Simulation summary

hexagonal Ir₃Ni (space group P6̄m2), neutral Ni-on-Ir antisite (next to 9 Ir and 3 Ni), 36-atom cell, Ir-rich; HSE06 (remark: doubtful: it includes the strain energy of another functional's geometry); defect formation energy -0.31 eV
tetragonal YNb₂Pd₉ (space group P4/mmm), neutral vacant Pd site (site 2 of 4), 24-atom cell, from the pure elements; PET-OMat-S (machine-learned potential); defect formation energy 2.20 eV
hexagonal V₃InC₂ (space group P6₃/mmc), neutral vacant In site, 48-atom cell, from the pure elements; PBEsol; defect formation energy 1.40 eV
triclinic InGa₂AlP₄ (space group P1), neutral vacant Ga site (site 2 of 2), 48-atom cell, from the pure elements; MS2 (remark: doubtful: it includes the strain energy of another functional's geometry); defect formation energy 4.87 eV
hexagonal Ti₃Cr₂Si₃ (space group P6₃/mcm), neutral H in an interstitial position, 32-atom cell, from the pure elements; PBEsol; defect formation energy -0.68 eV
Cs3OsO4 (space group I4/mmm), neutral Cs vacancy (4-fold site), 32-atom cell, from the pure elements; MACE-MPA-0 (machine-learned potential); defect formation energy 0.71 eV
cubic Zr₆AuSn (space group Pm3̄), neutral Sn-on-Au antisite, 32-atom cell, from the pure elements; PBEsol; defect formation energy 0.04 eV
tetragonal Au₄Cu (space group I4/mmm), neutral Au-on-Cu antisite, 25-atom cell, Au-rich; vdW-DF3-opt1 (remark: doubtful: it includes the strain energy of another functional's geometry); defect formation energy 0.14 eV
rhombohedral LaFe₃B₄O₁₂ (space group R32), neutral vacant B site (site 2 of 2), 40-atom cell, from the pure elements; PBEsol (remark: not the ground state); defect formation energy 6.24 eV
tetragonal MgZn₂S₃ (space group I4̄m2), neutral S interstitial, 30-atom cell, from the pure elements; r2SCAN; defect formation energy 1.47 eV
TaPt6Ga (space group P4/mmm), neutral Pt vacancy (next to 4 Ga and 8 Pt), 32-atom cell, from the pure elements; PET-OMat-S (machine-learned potential); defect formation energy 1.23 eV
trigonal Ga₅Al₃N₆As₂ (space group P3m1), neutral vacant As site (next to 4 Ga), 48-atom cell, from the pure elements; PBEsol; defect formation energy -2.39 eV